gas-phase reaction RuCp2 → RuCp + Cp
functional: a collision-limit estimate on ωB97M-V//PBE0-D3(BJ) with Lindemann falloff
remark: not checked against measurements; unsure, as CCSD(T) disagrees
decadic logarithm of the maximum rate coefficient in s⁻¹ at 300 °C in 100 Pa of N$_{2}$: -30.4

hydroxylated α-cristobalite SiO$_{2}$(101) with 4.9 single silanols per nm², reaction O-SiH2(NEt2)* → O-SiH3* + EtN=CHMe (β-hydride elimination; following O-H* + SiH2(NEt2)2 → O-SiH2(NEt2)* + HNEt2; the grafted Si is bonded to one O of the surface), 1.63 nm² cell
functional: ωB97M-V//r2SCAN+rVV10
remark: not checked against measurements; a lower path may exist
E$_{a}$: 2.90 eV
ΔE‡_rev (adsorbed products): 1.50 eV

self-trapped holes (a peroxide at charge +2) in amorphous In-Ga oxide (In:Ga = 3:1)
functional: r²SCAN
remark: a learned potential made the glass; not checked against measurements, and a related check on crystals missed
standard deviation among valence-band-edge sites of the +2/0 charge-state transition level: 0.13 eV
site-to-site spread (1σ) in the +2/0 transition level above E$_{v}$ for sites at the top of the valence band: 0.11 eV

aqueous reaction SiF3-NHSi(OH)3 + OH⁻ (Si–N scission, SiN_x cluster model), explicit solvation by 3 further H2O, 1 mol dm⁻³ etchant, by an associative mechanism
functional: LC-ωPBE-D3(BJ)/SMD//B3LYP-D4
remark: this method missed its lab check
Gibbs energy of the third reaction intermediate (adduct) minus the summed Gibbs energies of the individual reactants at 25 °C: -82.1 kJ mol⁻¹
Gibbs free energy of the fourth transition state (Si-N bond cleavage) relative to the separated reactants at 25 °C: -63.0 kJ mol⁻¹
Gibbs free energy of the product complex relative to the separated reactants at 25 °C: -103.7 kJ mol⁻¹

YAl$_{3}$N$_{4}$ (Cm), W$_\text{Y}$ defect, an ordered alloy
functional: r²SCAN
remark: the spin is unsure
number of unpaired electrons in the +3 charge state: 0.0
number of unpaired electrons in the +2 charge state: 1
number of unpaired electrons in the +1 charge state: 2
number of unpaired electrons in the 0 charge state: 1
W site-projected magnetic moment inside the PAW augmentation sphere, defect charge +2: 0.77 Bohr magnetons
W site-projected magnetic moment inside the PAW augmentation sphere, defect charge +1: 1.31 Bohr magnetons

CHCHCHC surface species on an MoSi$_{2}$(112) slab (tetragonal, Si-terminated)
functional: rev-vdW-DF2
q$_{Bader}$(ads): -2.30 e
adsorption-induced work function change at a coverage of one adsorbate per 1.24 nm²: -0.25 eV
ω$_{max}$ of the adsorbate (harmonic): 3072 cm-1

aqueous cleavage of the Si-O bond of Si(CH2Cl)(OH)2-OSiH3 (a cluster model of a low-k film or a silane's monolayer) by H3PO4, 3 further explicit waters, etchant at 1 mol/L, associative path
functional: r2SCAN-D4/SMD//B3LYP-D4
remark: this method missed its lab check; the change with temperature is unreliable
lg(k/s⁻¹) per bond from Eyring theory at 80 °C and c(etchant) = 1 mol/L: 1.1
lg(k/s⁻¹) per bond from Eyring theory at 160 °C and c(etchant) = 1 mol/L: 1.1

elementary step *HF → *F + *H on Ru(0001)
functional: harmonic transition-state theory on optB88-vdW//rev-vdW-DF2
remark: the same calculation in rev-vdW-DF2 missed its lab check on barriers
log10 of the rate constant of the forward reaction in s⁻¹ at 200 °C: 9.4
log10 of the rate constant of the forward reaction in s⁻¹ at 300 °C: 9.8
log10 of the rate constant of the forward reaction in s⁻¹ at 400 °C: 10.1
common logarithm of the rate constant of the back reaction in s⁻¹ per site, at 300 °C and unit coverages: 3.7
log10 of the probability of reaction per surface impingement from the gas at 300 °C: -2.2

AlCl3 on the bare p(2×2)-reconstructed Si(100) surface with buckled dimers, adsorbed without dissociation, 0.85/nm²
functional: r2SCAN+rVV10
deformation energy of the substrate: 0.58 eV
energy cost of distorting the adsorbate from its free geometry to its adsorbed geometry: 1.66 eV
adsorbate-surface interaction energy relative to the deformed fragments: -4.45 eV
non-local van der Waals contribution to the adsorption energy: -0.29 eV
ΔZPE_ads: 0.02 eV
ω$_{max}$ of the adsorbate (harmonic): 583 cm-1

Pd–Pb pair (neutral atoms, isolated), lowest electronic state found, spin-unrestricted
functional: scalar-relativistic r2SCAN
⟨S²⟩(R = 1.5 Å): 2.01
⟨S²⟩(R = 1.6 Å): 2.01
⟨S²⟩(R = 1.8 Å): 0.00
⟨S²⟩(R = 2 Å): 0.00
⟨S²⟩(R = 2.2 Å): 0.00
⟨S²⟩(R = 2.4 Å): 0.00

surface step SiHOC(CH$_{3}$)(CHC(CH$_{3}$)(O))* → SiOC(CH$_{3}$)(CHC(CH$_{3}$)(O))* + H* on the Rh(111) surface
functional: harmonic transition-state theory on RPBE//rev-vdW-DF2
log10 of the rate constant of the forward reaction in s⁻¹ at 200 °C: 12.0
log10 of the rate constant of the forward reaction in s⁻¹ at 300 °C: 12.3
log10 of the rate constant of the forward reaction in s⁻¹ at 400 °C: 12.4
common logarithm of the rate constant of the back reaction in s⁻¹ per site, at 300 °C and unit coverages: 10.9

Nb$_{5}$Pd$_{4}$As$_{4}$ (I4/m), r2SCAN structure
functional: r2SCAN with spin–orbit coupling
resistivity–mean free path product for transport along a, constant-λ approximation: 29.0 ×10⁻¹⁶ Ω m²
ρλ along the c axis at constant λ: 21.5 ×10⁻¹⁶ Ω m²
ρ$_{0λ}$ from the directionally averaged conductivity in the constant-mean-free-path approximation: 26.0 ×10⁻¹⁶ Ω m²

CH$_{3}$CH$_{2}$CH$_{2}$CH$_{3}$* dissociation to CH$_{3}$CH$_{2}$CH$_{2}$CH$_{2}$* + H* at the (111) surface of iridium
functional: harmonic transition-state theory on RPBE//rev-vdW-DF2
remark: the reactant is unbound in this method, so this means little
log10 of the rate constant of the forward reaction in s⁻¹ at 200 °C: 4.6
log10 of the rate constant of the forward reaction in s⁻¹ at 300 °C: 5.9
log10 of the rate constant of the forward reaction in s⁻¹ at 400 °C: 6.9

bare amorphous InGaZnO4, reaction AlMe2* → AlMe* + Me* (further dissociation; following AlMe3 → AlMe2* + Me*; the grafted Al is bonded to two O of the surface), 1.16 nm² cell
functional: transition-state theory on HSE06-D3(BJ)//r2SCAN+rVV10
remark: not checked against measurements; one patch of a glass that a learned potential made
log10 k (k in s⁻¹) at 100 °C: 8.2
log10 k (k in s⁻¹) at 200 °C: 9.1
log10 k (k in s⁻¹) at 300 °C: 9.8
log10 k (k in s⁻¹) at 400 °C: 10.2

O-vacancy defect near the interface of an amorphous HfO$_{2}$ film on amorphous InGa$_{3}$Zn$_{2}$O$_{8}$, 6.3 Å into the amorphous InGa3Zn2O8 from interface 1, at a site bonded to 2 Ga + 1 In
functional: HSE
remark: one site in one model
net spin moment of the cell at charge +1: 1 Bohr magnetons
shortest Ga-Ga distance across the vacancy in charge state +1: 3.02 angstrom
largest atomic Hirshfeld spin population, on Ga, charge state +1: 0.31 Bohr magnetons

gas-phase electron-impact dissociative ionization e + SnH$_{2}$(CF$_{3}$) → SnH(CF$_{3}$)⁺ + H + 2e
functional: CCSD(T)//ωB97X-D3(BJ)
remark: not checked against measurements
thermodynamic threshold (T = 0 K): 10.97 eV